First-principles data

Compound & Space group & Case & Functional & Remark & Surface energy per unit area [J/m²] & experiment \\
\hline
GaScO3 & C2/m & (001) surface, 11.7 Å film & r2SCAN meta-GGA & doubtful: it includes the strain energy of another functional's geometry & 1.70 & - \\
MnRh & Pm-3m & (110) surface, 10.6 Å film & DFT (PBEsol) & - & 2.26 & - \\
Ga₃Al₂P₂As₃ & #160 & (112̄0) face, 6.0 Å thick layer & DFT (PBE) & - & 0.71 & - \\
Zr & #225 & (0 0 1) face, 4.5 Å thick layer & DFT (PBEsol) & - & 1.43 & Zr (α (hcp), P63/mmc): mean surface energy 1.9 J/m² \\
zinc-blende CdSe & #216 & (1 1 0) face, 8.8 Å thick layer & DFT-LDA & doubtful: it includes the strain energy of another functional's geometry & 0.41 & - \\
m-Li₂ZrO₃ & - & (0 1 0) face, 13.6 Å thick layer & r2SCAN meta-GGA & doubtful: it includes the strain energy of another functional's geometry & 2.56 & - \\
NiAl & #191 & (101̄1) face, 4.8 Å thick layer & MACE-MPA-0 (machine-learned potential) & - & 1.99 & - \\
Co & #225 & (0 0 1) face, 20.8 Å thick layer & MACE-MPA-0 (machine-learned potential) & - & 2.61 & Co (Fm-3m): mean surface energy 2.282 J/m² (high temperature, near melting point) \\
CaMgC₂N₄ & #12 & (0 1 0) face, 3.4 Å thick layer & PET-OMAD-S (machine-learned potential) & - & 0.47 & - \\
rock-salt YN & Fm-3m & (001) surface, 9.8 Å film & DFT (PBE) & - & 0.99 & - \\
EuCd₂As₂ & #164 & (0001) face, 21.3 Å thick layer & r2SCAN meta-GGA & doubtful: it includes the strain energy of another functional's geometry & 0.52 & - \\
NbC & P63/mmc & (11-20) surface, 6.2 Å film & MEAM (force field) & - & 2.46 & NbC (Fm-3m): mean surface energy 2.35 J/m² \\
CaCrO₄ & #141 & (1 1 0) face, 5.2 Å thick layer & DFT (PBE) & doubtful & 0.38 & - \\
Si₂CGe & #156 & (112̄0) face, 8.7 Å thick layer & DFT (PBE) & - & 0.20 & - \\
hexagonal Na₃Bi & #194 & (0001) face, 19.2 Å thick layer & DFT-LDA & - & 0.30 & - \\
ordered Hf₀.₅Ti₀.₅O₂ & #109 & (1 1 0) face, 4.7 Å thick layer & DFT (PBE) & doubtful: it includes the strain energy of another functional's geometry & 0.81 & - \\
Cu₃Sn & #194 & (0001) face, 8.4 Å thick layer & PET-MAD-S 1.6 (machine-learned potential) & - & 1.08 & - \\
FeNi₂ & #47 & (1 1 0) face, 6.0 Å thick layer & DFT (PBEsol) & - & 2.35 & - \\
NiCu & #129 & (1 1 0) face, 7.0 Å thick layer & MEAM (force field) & - & 1.60 & - \\
rock-salt ZrN & - & (0 0 1) face, 11.4 Å thick layer & r2SCAN meta-GGA & - & 1.57 & - \\
AuScO₂ & #194 & (101̄0) face, 11.2 Å thick layer & WC & doubtful: it includes the strain energy of another functional's geometry & 0.91 & - \\
NiAs-type SnCu & - & (101̄0) face, 10.6 Å thick layer & WC & doubtful: it includes the strain energy of another functional's geometry & 1.17 & - \\
CaCdF4 & C2/m & (100) surface, 18.7 Å film & SevenNet-l3i5 (machine-learned potential) & - & 0.37 & - \\
CoAl₂ & #164 & (112̄0) face, 5.5 Å thick layer & BLYP & - & 1.06 & - \\
ordered Ta₀.₅Nb₀.₅N & #26 & (0 1 0) face, 11.5 Å thick layer & PET-OMAD-S (machine-learned potential) & - & 1.14 & - \\
PdNi₂ & #139 & (1 0 1) face, 10.3 Å thick layer & DFT (PBE) & - & 1.83 & - \\
CoPtGeSi & P21 & (100) surface, 9.5 Å film & DFT (PBEsol) & - & 0.92 & - \\
ordered CdSe₀.₅Te₀.₅ & #156 & (112̄0) face, 6.7 Å thick layer & r2SCAN meta-GGA & - & 0.27 & - \\
Zr₂Fe & #140 & (1 0 1) face, 4.2 Å thick layer & SevenNet-0 (machine-learned potential) & - & 1.61 & - \\
Sc4InN5 & I4/m & (100) surface, 3.6 Å film & DFT (PBE) & - & 1.31 & - \\
ordered Mg₀.₅Zn₀.₅Se & #186 & (101̄0) face, 10.8 Å thick layer & PET-OMAD-S (machine-learned potential) & - & 0.46 & - \\
PtAgCuZn & #25 & (1 1 0) face, 4.5 Å thick layer & r2SCAN meta-GGA & - & 1.17 & - \\